First-principles data

Ga₃AlPd₄ [Im-3m]
functional: r2SCAN
remark: doubtful
PdAl–PdGa mixing energy (Pm-3m endmembers as reference): 7.763 meV per atom